* NiCo₃ (Pmmn, No. 59): MACE-MPA-0 (machine-learned potential) lowest optical phonon frequency at Γ (imaginary shown as negative) 134.6 cm⁻¹
* ordered RuGe₀.₅Si₀.₅ (Fm-3m, No. 225): PBEsol lowest optical phonon frequency at Γ (imaginary shown as negative) 189.5 cm⁻¹
* Mn₃CrV₄ (P4/mmm, No. 123): PBEsol lowest optical phonon frequency at Γ (imaginary shown as negative) 90.26 cm⁻¹
* SrPS₄ (P-1, No. 2): PET-MAD-S 1.6 (machine-learned potential) lowest optical phonon frequency at Γ (imaginary shown as negative) 46.74 cm⁻¹
* CrW₃B₄ (Imm2, No. 44): PBEsol lowest optical phonon frequency at Γ (imaginary shown as negative) 126.6 cm⁻¹
* VTi₃C₂P₂ (P3m1, No. 156): PBEsol lowest optical phonon frequency at Γ (imaginary shown as negative) 163.1 cm⁻¹
* GaIrSrO₆ (P312, No. 149): SevenNet-0 (machine-learned potential) lowest optical phonon frequency at Γ (imaginary shown as negative) 86.43 cm⁻¹
* Rh₃Ta₂ (Fdd2, No. 43): PET-OMat-S (machine-learned potential) lowest optical phonon frequency at Γ (imaginary shown as negative) 73.75 cm⁻¹
* Rh₄Ru (I4/m, No. 87): PBEsol lowest optical phonon frequency at Γ (imaginary shown as negative) 182.4 cm⁻¹
* Ni₇Pt₄Fe (P-1, No. 2): EAM (force field) lowest optical phonon frequency at Γ (imaginary shown as negative) 72.84 cm⁻¹
* Sn₄Pb₂S₃Se₃ (P-3m1, No. 164): MACE-MPA-0 (machine-learned potential) lowest optical phonon frequency at Γ (imaginary shown as negative) 12.38 cm⁻¹
* CaLi₄Sb₂ (R-3m, No. 166): PBEsol lowest optical phonon frequency at Γ (imaginary shown as negative) 68.43 cm⁻¹